DFT results

r²SCAN with HSE06 band edges predicts that La_{Ba} in Ba₂LaTaO₆ (space group C2/m) (in the growth that favours it most) (remark: further charges may be stable) has an E_f(q = +1, E_F = E_VBM) of -3.34 eV.
r²SCAN with HSE06 band edges gives a vanadium-on-tungsten substitution in barium calcium tungsten oxide (space group I4/m) (in the growth that favours it most) (remark: further charges may be stable) an E_f(q = 0, E_F = E_VBM) of 1.82 eV.